{"compound": "Rb4Au2BrCl", "space_group": "P2/m", "method": "r2SCAN+rVV10", "closest Rb–Cl contact distance [angstrom]": 3.32, "closest Rb–Br contact distance [angstrom]": 3.38, "closest Rb–Au contact distance [angstrom]": 3.40}
{"compound": "YWN2", "space_group": "Pnma", "method": "r²SCAN", "closest W–N contact distance [angstrom]": 2.10, "closest Y–N contact distance [angstrom]": 2.32}
{"compound": "MnSn2Br6", "space_group": "C2/m", "method": "r2SCAN+U+rVV10", "closest Mn–Br contact distance [angstrom]": 2.63, "closest Sn–Br contact distance [angstrom]": 2.83}
{"compound": "Zr3O3N2", "space_group": "Cm", "method": "r²SCAN", "closest Zr–O contact distance [angstrom]": 2.00, "closest Zr–N contact distance [angstrom]": 2.12}
{"compound": "Ag2CdSnTe4", "space_group": "I-42m", "method": "r2SCAN+rVV10", "closest Ag–Te contact distance [angstrom]": 2.76, "closest Sn–Te contact distance [angstrom]": 2.78, "closest Cd–Te contact distance [angstrom]": 2.85}
{"compound": "fluorite-type CoF2", "method": "r2SCAN+U", "closest Co–F contact distance [angstrom]": 2.16}
{"compound": "Ca2Ga2O5", "space_group": "Ima2", "method": "r²SCAN", "closest Ga–O contact distance [angstrom]": 1.82, "closest Ca–O contact distance [angstrom]": 2.31}
{"compound": "Ba5Mg2", "space_group": "Ibam", "method": "r²SCAN", "closest Ba–Mg contact distance [angstrom]": 3.77}
{"compound": "Ba5CrN5", "space_group": "C2/m", "method": "r2SCAN+rVV10", "closest Cr–N contact distance [angstrom]": 1.74, "closest Ba–N contact distance [angstrom]": 2.60}
{"compound": "Mo2AlC", "space_group": "R3m", "method": "r²SCAN", "closest Mo–C contact distance [angstrom]": 2.11, "closest Mo–Al contact distance [angstrom]": 2.76}
{"compound": "W17O47", "space_group": "P2/m", "method": "r²SCAN", "closest W–O contact distance [angstrom]": 1.79}
{"compound": "Sc6N5", "space_group": "C2/m", "method": "r²SCAN", "closest Sc–N contact distance [angstrom]": 2.16}
{"compound": "hexagonal Ga2S3", "method": "r²SCAN", "closest Ga–S contact distance [angstrom]": 2.20}
{"compound": "Ca2CoSi", "space_group": "Fmm2", "method": "r2SCAN+rVV10", "closest Co–Si contact distance [angstrom]": 2.27, "closest Ca–Si contact distance [angstrom]": 3.00}
{"compound": "BiTaO4", "space_group": "P-1", "method": "r²SCAN", "closest Ta–O contact distance [angstrom]": 1.88, "closest Bi–O contact distance [angstrom]": 2.17}
{"compound": "brownmillerite Sr2In2O5", "method": "r²SCAN", "closest In–O contact distance [angstrom]": 2.03, "closest Sr–O contact distance [angstrom]": 2.48}
{"compound": "BaSr3Cu2", "space_group": "C2/m", "method": "r2SCAN+rVV10", "dNN(Cu–Cu) [angstrom]": 2.46, "closest Sr–Cu contact distance [angstrom]": 3.08, "closest Ba–Cu contact distance [angstrom]": 3.19}
{"compound": "Sr2RhZn", "space_group": "R3m", "method": "r2SCAN+rVV10", "closest Rh–Zn contact distance [angstrom]": 2.49, "closest Sr–Rh contact distance [angstrom]": 3.20, "closest Sr–Zn contact distance [angstrom]": 3.20}
{"compound": "mawsonite (Cu6Fe2SnS8)", "method": "r²SCAN", "closest Cu–S contact distance [angstrom]": 2.26, "closest Fe–S contact distance [angstrom]": 2.27, "closest Sn–S contact distance [angstrom]": 2.43}
{"compound": "TmAcWO6", "space_group": "P312", "method": "r²SCAN", "closest W–O contact distance [angstrom]": 1.93, "closest Tm–O contact distance [angstrom]": 2.19, "closest Ac–O contact distance [angstrom]": 2.54}
{"compound": "SrGe4O9", "space_group": "P321", "method": "r²SCAN", "closest Ge–O contact distance [angstrom]": 1.74, "closest Sr–O contact distance [angstrom]": 2.61}
{"compound": "Ba2RhSn", "space_group": "R3m", "method": "r2SCAN+rVV10", "closest Rh–Sn contact distance [angstrom]": 2.67, "closest Ba–Rh contact distance [angstrom]": 3.43, "closest Ba–Sn contact distance [angstrom]": 3.44}
{"compound": "CuAu-ordered InGaP2", "method": "r²SCAN", "closest Ga–P contact distance [angstrom]": 2.39, "closest In–P contact distance [angstrom]": 2.53}
{"compound": "BiInSe3", "space_group": "Pnma", "method": "r2SCAN+rVV10", "closest In–Se contact distance [angstrom]": 2.68, "closest Bi–Se contact distance [angstrom]": 2.77}